Task: estimate the r2SCAN+rVV10 result for MoS (Pm, No. 6) (no spin).
Answer: mean atomic volume 17.1 Å^3/atom